With optB88-vdW//rev-vdW-DF2, we obtain for C49 HfSi2 (space group Cmcm) a harmonic enthalpy of formation at 298 K of -0.475 eV/atom.
Calculations on the reaction Mo(CH2CHCH2)Cp(CO)2* → Mo(CH2CHCH2)Cp(CO)* + CO* on Mo(110) precovered with 1.1 (Cp) per nm² (periodic surface cell of 1.75 square nanometres) with harmonic transition-state theory on RPBE//rev-vdW-DF2 (remark: it may split as it lands; may be too fast, as any rise to the separated fragments isn't counted) yield a log10 of the forward rate constant in s⁻¹ (200 °C) of 9.2, a log10 of the forward rate constant in s⁻¹ (300 °C) of 9.8 and a log10 of the forward rate constant in s⁻¹ (400 °C) of 10.2.
With transition-state theory on ωB97M-V//r2SCAN+rVV10, we obtain for the etch step (*O)2SiF2 + H2O(g) → (*O)SiF2(OH) + *OH (H2O breaking the Si-O back bond; once the site has reacted with 1 HF) on amorphous SiO2 (4.1 OH/nm²) (four-coordinate silicon site, initial bond distances 1.57 and 1.57 Å to fluorine, 1.61 and 1.61 Å to oxygen, 1.45 nm² cell) (remark: r2SCAN+rVV10 missed its lab check on barriers; a higher saddle may lie on the way; one patch of a glass that a learned potential made; one site of one small amorphous model; the surface is metastable, as it has a lower form) a log10 of the rate of crossing the barrier in s⁻¹ (from the gas at 1 Torr, per free site, 250 °C) of -6.8, a log10 of the rate of crossing the barrier in s⁻¹ (from the gas at 1 Torr, per free site, 600 °C) of -3.2, a log10 of the rate constant of crossing the barrier in s⁻¹ (from the adsorbed state, 25 °C) of -13.5, a log10 of the rate constant of crossing the barrier in s⁻¹ (from the adsorbed state, 250 °C) of -2.4 and a log10 of the rate constant of crossing the barrier in s⁻¹ (from the adsorbed state, 600 °C) of 3.6.
Calculations on an ordered alloy with B substituting for 1 of 16 Si atoms in Si (space group Fd-3m) (Si15B (F-43m), uncharged cell, pure shear stress on (111) along [11-2], other stresses zero) with HSE06 on r2SCAN geometries (remark: on a coarse k-mesh that may miss the band edges) yield a band gap (from the highest filled to the lowest empty level, so zero if the guest adds carriers, at r2SCAN's highest stress) of 0.00 eV.